Computed values

## (C2H6)(CH4)(HCl)2(PCl2F) (P1), (012) surface
r2SCAN+rVV10 results
γ_surf: 0.1 J m⁻²

## Ag₂CdGeS₄(010) (Pmn2₁)
DFT (r2SCAN) results
γ_surf: 0.2 J m⁻²

## PdHg(10-11) (P6₃/mmc)
DFT (r2SCAN) results
γ_surf: 0.8 J m⁻²

## CaCo₂O₄(201) (P2₁/m), ISPIN = 1
r2SCAN+rVV10 results
γ_surf: 1.6 J m⁻²

## α-PbF2 (Pnma), (110) surface
r2SCAN+rVV10 results
γ_surf: 0.5 J m⁻²

## hafnium tritelluride(10-3) (P2₁/m)
r2SCAN+rVV10 results
γ_surf: 0.3 J m⁻²

## SnBi₄As₃(10-14) (R3m)
DFT (r2SCAN) results
γ_surf: 0.2 J m⁻²

## AgGaGeSiP₄(102) (I-4)
r2SCAN+rVV10 results
γ_surf: 1.0 J m⁻²

## NbTeI(11-26) (R3m)
r2SCAN+rVV10 results
remark: may be polar
γ_surf: 0.4 J m⁻²

## KCo₂Al₈Si(100) (Cmmm), ISPIN = 1
DFT (r2SCAN) results
γ_surf: 1.4 J m⁻²

## Co2FeGa (Fm-3m), (331) surface
DFT (r2SCAN) results
γ_surf: 2.5 J m⁻²

## K₅Te(011) (Pmmn)
DFT (r2SCAN) results
γ_surf: 0.1 J m⁻²